At the ωB97X-D3(BJ) level, gaseous (SiCl3)2O⁻ (doublet, anion of: hexachlorodisiloxane) shows a highest chlorine atomic spin population (Hirshfeld) of 0.19, a lowest integrated spin density on a single Si atom (Hirshfeld partitioning) of 0.01, a highest silicon atomic spin population (Hirshfeld) of 0.53 and a Hirshfeld atomic spin population of oxygen of 0.02.

According to r2SCAN-D4//ωB97X-D3(BJ), the electron-induced dipolar dissociation of gaseous SbHBr$_{2}$ into H⁻ and SbBr$_{2}$⁺ (remark: not checked against measurements) has a thermodynamic energy threshold E$_{thr}$ at 0 K of 9.90 eV.

According to PBE0-D3(BJ), gaseous Cu(P(CH3)3)Cp has a permanent electric dipole moment of 5.13 D, an E$_{HOMO}$ of -5.38 eV, a calculated ε$_{LUMO}$ − ε$_{HOMO}$ of 5.00 eV, a ZPVE of 518.9 kJ/mol and a standard entropy S° at 298 K of 452 J/(mol K).

At the r2SCAN+rVV10 level, the etch step *Al + *OH + HBr(g) → *Al-Br + H2O(g) (HBr turning OH into H2O) on slab of AlN(0001) with H$_{2}$O on one quarter of the topmost Al atoms and OH on all the others (1.00 nm² surface cell) (remark: other bonds change too; the polar slab has an unscreened field; the surface is metastable, as it has a lower form) shows a Al-Br distance in the product between the atoms that were meant to bond of 3.90 Å.

According to HISS, a Si dangling bond (backed by two Si and one O) with added H near the interface of SiO2 on Si(001) (model 3) (d$_{int}$ = 0.8 Å (in Si, from interface #2)) (remark: one site in one model; shallow levels aren't counted; a lower structure may be missing) has a stable charge state throughout the Si band gap of 0.00 e.

At the transition-state theory on rev-vdW-DF2//r2SCAN+rVV10 level, the reaction C5H13O2Si* + H2 → C5H14O2Si + H* at a full inhibitor layer of trimethoxy(propyl)silane (bound by Si(nPr)(OMe)3 + H* → SiC5H13O2* + CH4O; 2.0 per nm²) on a-TiO$_{2}$ (4.1 OH/nm²) (10 Pa gas pressure, 1.46 nm² cell) (remark: r2SCAN+rVV10 missed its lab check on layers' densities and losses; one patch of a glass that a learned potential made; the loss may only thin the layer) shows a log10(net TOF / s⁻¹) at 150 °C, without competing reactions of -23.5, a log10(net TOF / s⁻¹) at 250 °C, without competing reactions of -18.5, a log10(net TOF / s⁻¹) at 350 °C, without competing reactions of -15.1 and a log10(net TOF / s⁻¹) at 450 °C, without competing reactions of -12.6.

At the PBEsol at r2SCAN's lattice level, substitutional C on the Si site neighboring substitutional Ga on the Si site ($\mathrm{C_{Si}}$–$\mathrm{Ga_{Si}}$) in alpha-quartz silica (P3$_{2}$21) (charge -1, C1 symmetry, local vibrational mode: the highest of 5, mainly a stretch of O-C) (remark: its lab check passed, but had no case like this; may lie within the host's longitudinal optical band) shows a harmonic vibrational frequency of 1219 cm^-1.

According to r²SCAN, an O atom (bonded to 2 Hf at 2.00 to 2.03 Å and 1 Ti at 2.00 Å; 2.8 Å from the defect's centre; 2.0 Å into the amorphous HfO2 from the electrode's outer plane) at an O vacancy (1.8 Å into the amorphous HfO2 from the electrode's outer plane) in a stack of amorphous HfO$_{2}$ layer between (001)-oriented Ti$_{3}$AlC electrodes (remark: one small model of the interface; the stack's own moments are left out) has a Bader partial charge q of oxygen (ground state) of -1.37 e and an increase in electron population on the core-hole atom from states within about 1 eV of the Fermi energy of -0.02.

According to RPBE//rev-vdW-DF2, the reaction cyclo[C(CCH2)CCHCHCH]* → cyclo[CCCHCHCH]* + CH2C* on Ru/Si-terminated CsCl-type RuSi(110) has a barrier height from the adsorbed reactant to the transition state of 1.56 eV.

According to LDA, a 5-layer stack of MoS2 in AbA BcB CaC AbA BcB stacking (sites lettered from the bottom, anions in capitals) (remark: not checked against measurements) has a van der Waals gap between the facing atomic planes of layers 1 and 2 from the bottom of 2.889 Å, a van der Waals gap between the facing atomic planes of layers 2 and 3 from the bottom of 2.898 Å, a van der Waals gap between the facing atomic planes of layers 3 and 4 from the bottom of 2.898 Å and a van der Waals gap between the facing atomic planes of layers 4 and 5 from the bottom of 2.890 Å.

At the r2SCAN+rVV10 level, the 180° DW on (110) in o-ZrO$_{2}$ (Pca21) (with the tetragonal pattern kept and the polar layers in register) (remark: not checked against measurements) shows a domain wall energy of 285.9 mJ/m², an E$_{b}$ for moving the whole wall by one step via oxygen crossing the cation plane of 687.0 mJ/m², a polarisation change across the domain wall, with oxygen crossing the cation plane of 132.8 μC/cm2 and a domain-wall expansion (wall-normal) of 2 pm.

At the LAK with a full core hole on r2SCAN geometries level, an O atom (neighbours Zn at 1.96 Å (which has 4 O), Zn at 1.98 Å (4 O), In at 2.16 Å (5 O), In at 2.28 Å (6 O)) in amorphous In-Ga-Zn oxide (In:Ga:Zn = 5:1:3) (defect-free, quenched sample 3, 1 eV broadening, energy scale calibrated to ZnO's measured peak) (remark: such values missed their lab check; a learned potential made the glass) shows a photon energy at which the O K-edge absorption cross section first reaches 0.25 Mb of 531.92 eV, an E$_{centroid}$ (O K-edge XAS, 528–548 eV) of 538.26 eV, a position of the 1st of 2 absorption peaks at the O K edge of 533.8 eV and an O K-edge XAS peak position (peak 2 of 2) of 537.2 eV.